DFT results

MoRuCSi (#156) was studied in r2SCAN, where its density of electronic states g(E) within roughly 0.2 eV on either side of the Fermi level equals 0.717 states/eV per atom, its mean Fermi speed equals 3.130 10⁵ m/s, its Drude ħω_p (rms average over x, y and z) equals 4.555 eV, its ħω_p,ab equals 5.126 eV, its Drude plasma frequency for light polarized along c equals 3.112 eV and its ⟨ρλ⟩ (orientational average) equals 9.199 10⁻¹⁶ Ω m².
Li2AgAl (F-43m) was studied in optB88-vdW (remark: without LO-TO splitting), where its top zone-centre optical mode equals 386 1/cm.
indium (In) (#139) (+3% [100] uniaxial strain) was studied in r2SCAN (remark: doubtful), where its elastic strain energy equals -0.187 meV/atom.
iridium dioxide (IrO2) (#136) ((001)-plane biaxial strain: +1.6%) was studied in PBEsol, where its strain perpendicular to the (001) plane equals -1.052 %.